Computed values

compound  symmetry  functional  remark  result
MgAg2Zn6  C2/m, monoclinic  HSE06  doubtful: it includes the strain energy of another functional's geometry  formation energy -0.01 eV/atom
CoNi2V2O8  Cmce  PBE+U  -  magnetic moment 0.00 μB/atom